Simulation summary

With r2SCAN+rVV10, we obtain for SnGe9 [P21] a magnetic moment of 0.00 μB/atom.

With r2SCAN meta-GGA, we obtain for BaCo2Si2 [P21/c] a magnetic moment of 0.00 μB/atom.

With r2SCAN meta-GGA, we obtain for Ni2Te [P-3m1] a magnetic moment of 0.00 μB/atom.

Calculations on Sr2Si5N8 [Pnma] with r2SCAN meta-GGA yield a magnetic moment of 0.00 μB/atom.

Calculations on La4Ir9B2 [P-3m1] with r2SCAN+rVV10 yield a magnetic moment of 0.00 μB/atom.

Calculations on Sc3Sb2N2 [R-3m] with r2SCAN meta-GGA yield a magnetic moment of 0.00 μB/atom.

With r2SCAN meta-GGA, we obtain for Nd12Al3Zr2N12 [P-3m1] (remark: 4f moments left out) a magnetic moment of 0.00 μB/atom.

With r2SCAN meta-GGA, we obtain for Mn3Pt4Al [P4/mmm] a magnetic moment of 0.56 μB/atom.